Q: What does DFT-HSE06 give for CaCuAl (space group I4/mmm)?
A: The density of states within about 0.4 eV of the Fermi level is 0.283 states/eV per atom.

Task: estimate the vdW-DF-cx result for a neutral Zn-on-Sn antisite in CdSnZn2O4 (space group Pm) (32-atom cell, from the pure elements) (remark: doubtful: a label or description may not fit the structure that was computed).
Answer: formation energy 0.57 eV

Q: What does DFT-PBEsol give for Rb2MgMnF6 (space group P4/mmm) (remark: not the ground state)?
A: The volume is 14.2 Å³ per atom.

Q: What does DFT-HSE06 give for a neutral As vacancy (site 3 of 6) in InGa3Al2As6 (space group P1) (24-atom cell)?
A: The calculated widest gap near the Fermi level is 0.210 eV and the calculated gap between filled and empty levels is 0.000 eV.